a (10-10)-oriented CoGeSc surface (P-62m) (film 11.0 angstroms in thickness) was studied in HSE06 hybrid DFT, where its work function equals 3.5 eV.
Within rMS-RPBEl, a film, in (100) orientation, of MoTaV (approximately 8 Å thick, indexed in the ordered unit cell, with Cr on the outermost V sites) is found to have a work function of 3.5 eV.
a (100)-oriented GeIrMg surface (P4/nmm) (film 6.1 angstroms in thickness) was studied in TM, where its work function equals 4.3 eV.
Within DFT (PBEsol), a (100)-oriented Bi₄MgSr₂Zn surface (I-4m2) (film 11.4 angstroms in thickness) is found to have a work function of 3.9 eV.
A (100) film of Ti2NbC (about 10 Å thick (on the ordered crystal's own axes), with Hf for the outermost Ti) was studied in DFT (PBEsol), where its work function equals 3.9 eV.
a (110)-oriented C₅Ta₃V₂ surface (I4/mmm) (film 8.7 angstroms in thickness) was studied in r²SCAN+SOC, where its work function equals 3.7 eV.
A film, in (001) orientation, of AuInLa (roughly 12 angstroms thick, using the ordered phase's crystallographic axes) was studied in DFT (PBEsol), where its work function equals 3.1 eV.
The (101) surface of Sc5CuZn4 (P4/mmm) (9.6 Å film) was studied in r2SCAN meta-GGA, where its work function equals 3.6 eV.
a (110)-oriented CoRh surface (I4₁/amd) (film 5.1 angstroms in thickness) was studied in HSE06 hybrid DFT, where its work function equals 4.3 eV.
A film, in (001) orientation, of Al₈Ir₂Rh (approximately 11 Å thick, indexed in the ordered unit cell, with Ga on the outermost Al sites) was studied in DFT (PBEsol), where its work function equals 4.6 eV.
a (001)-oriented AlTi₃Zn surface (Cmcm) (film 7.8 angstroms in thickness) was studied in vdW-DF-cx, where its work function equals 4.0 eV.
Within HSE06 hybrid DFT, a (10-11)-oriented BaSi₂ surface (P6/mmm) (film 8.7 angstroms in thickness) (remark: doubtful) is found to have a work function of 3.0 eV.
Within SOGGA, a (110) film of MgCu5 (about 10 Å thick ({311} on the underlying cubic axes)) is found to have a work function of 4.4 eV.
The (010) surface of HfZr2Rh2NiAl3 (Amm2) (6.1 Å film) was studied in r²SCAN+rVV10, where its work function equals 3.7 eV.
A film, in (101) orientation, of Ca₂Pd₃Sc (approximately 10 Å thick, indexed in the ordered unit cell, with La on the outermost Ca sites) was studied in DFT (PBEsol), where its work function equals 3.1 eV.
A film, in (100) orientation, of AlCaCu (approximately 14 Å thick, indexed in the ordered unit cell, with Zn on the outermost Cu sites) was studied in HSE06 hybrid DFT, where its work function equals 3.9 eV.
Within r2SCAN meta-GGA, the (101) surface of Ti4SiBi2 (I4/mcm) (8.9 Å film) is found to have a work function of 3.8 eV.
Within HSE06 hybrid DFT, a (100)-oriented BaGa₃Pt surface (I4mm) (film 13.4 angstroms in thickness) is found to have a work function of 3.5 eV.
a (010)-oriented NbW surface (Cmmm) (film 11.3 angstroms in thickness) was studied in r2SCAN meta-GGA, where its work function equals 4.7 eV.
The (10-10) surface of Li3CeSb2 (P-3m1) (3.9 Å film) was studied in DFT (PBEsol), where its work function equals 3.2 eV.
The (110) surface of VMo (Fd-3m) (4.3 Å film) was studied in r²SCAN+D3(BJ)-ATM, where its work function equals 4.6 eV.
A film, in (110) orientation, of Hf₂PdPt₃ (with a thickness of about 7 Å) was studied in DFT (PBEsol), where its work function equals 4.6 eV.
Within MVS, a (110)-oriented BiC₄Y₈ surface (C2/m) (film 10.4 angstroms in thickness) is found to have a work function of 2.8 eV.
Within HSE06 hybrid DFT, a (100)-oriented Co₂Ni₃Pd surface (C2/m) (film 8.2 angstroms in thickness) is found to have a work function of 4.3 eV.